Simulation summary

We ran DFT-HSE06 on an interstitial Au atom in diamond cubic silicon [#227] (most stable configuration of each charge state) and found that its change in formation energy at a hydrostatic volume change of -1.5% (charge +1, Fermi level at the valence band top) is 172 meV, its change in formation energy at a hydrostatic volume change of +1.5% (charge +1, Fermi level at the valence band top) is -165 meV, its change in formation energy at -2% biaxial strain in the (001) plane in the most favourable orientation (charge +1, Fermi level at the valence band top) is 388 meV, its change in formation energy at +2% biaxial strain in the (001) plane in the most favourable orientation (charge +1, Fermi level at the valence band top) is -104 meV, its change in formation energy at -1% strain under uniaxial stress along [110] in the most favourable orientation (charge +1, Fermi level at the valence band top) is 126 meV and its change in formation energy at +1% strain under uniaxial stress along [110] in the most favourable orientation (charge +1, Fermi level at the valence band top) is -38 meV.
When B on C's site in 4H-SiC [P63mc] (in its lowest form at each charge) is calculated with DFT-HSE06 (remark: not checked against measurements), the change in formation energy at a hydrostatic volume change of -1.5% (charge +1, Fermi level at the valence band top) is 102 meV, the change in formation energy at a hydrostatic volume change of +1.5% (charge +1, Fermi level at the valence band top) is -101 meV, the change in formation energy at -2% biaxial strain in the (001) plane (charge +1, Fermi level at the valence band top) is 146 meV, the change in formation energy at -1% strain under uniaxial stress along [100] in the most favourable orientation (charge +1, Fermi level at the valence band top) is 81 meV and the change in formation energy at +1% strain under uniaxial stress along [100] in the most favourable orientation (charge +1, Fermi level at the valence band top) is 13 meV.